Computed values

We ran HSE06 on the Ga–Au complex (GaSi–AuSi) in diamond cubic silicon (charge -1, spin 1/2, about Cs symmetry, nucleus: Si with 4 Si at 2.32 to 2.36 Å, 4.69 Å from the atom with the most spin, mean of 2 alike) (remark: the isotropic part lacks core polarization) and found that its Fermi-contact hyperfine coupling a for silicon-29 is -13.9 MHz and its anisotropic ²⁹Si hyperfine constant b (A∥ = a + 2b) is -2.49 MHz.
We ran r2SCAN on HSE06 geometries on Si on C's site next to interstitial O in 4H-SiC (space group P63mc) (4H polytype, charge +1, spin 1/2, on the quasi-cubic site of C, about C1 symmetry, nucleus: Si with 3 C at 1.85 to 1.90 Å, 1 O at 1.96 Å and 1 Si at 2.28 Å, 2.28 Å from the atom with the most spin) (remark: this charge is never the stable one; the isotropic part lacks core polarization) and found that its Fermi-contact hyperfine coupling a for silicon-29 is -60.3 MHz and its anisotropic ²⁹Si hyperfine constant b (A∥ = a + 2b) is -23.4 MHz.